DFT results

| compound | symmetry | system | functional | remark | result |
|---|---|---|---|---|---|
| TiAl2 | Cmmm | - | LDA | - | lowest ω_opt(Γ) (< 0 if imaginary) 224.9 cm⁻¹ |
| Sr2Ag3 | Immm, #71 | - | PBEsol | without LO-TO splitting | maximum zone-center phonon frequency (no LO-TO splitting) 150 cm⁻¹ |
| Ba4Bi3SbO10 | P1, #1 | - | r2SCAN | - | average distance between Sb and its 4 nearest neighbours 2.156 Å |
| BeCd2S2Se | Imm2 | - | PBEsol | - | compression modulus 66 GPa |
| PbGe3 | C2/m, #12 | - | PBEsol | - | formation energy per atom 0.2 eV atom⁻¹ |
| Zn4Sn3GeN8 | P1, #1 | at 15 GPa | HSE12s | without LO-TO splitting | maximum zone-center phonon frequency (no LO-TO splitting) 818 cm⁻¹ |
| metallic rhodium | R-3m, #166 | - | HSE06 | doubtful: it includes the strain energy of another functional's geometry | energy relative to fcc 65.78 meV per atom |
| TiMoRu6 | P4/mmm, #123 | - | BLYP | doubtful: it includes the strain energy of another functional's geometry | formation energy per atom -0.1 eV atom⁻¹ |